Computed values

At the r2SCAN level, LuSc2N3 in Immm (+2.4% uniaxial strain along [001], other dimensions held) shows an energy relative to the unstrained cell of 8.176 meV/atom and a uniaxial stress, positive in tension of 9.467 GPa.
According to PBE, the sodium cobalt palladium silicide NaCoPd<sub>2</sub>Si<sub>2</sub> in Imm2 has a lattice constant a of 6.948 Å, a lattice constant b of 9.274 Å and a lattice constant c of 5.804 Å.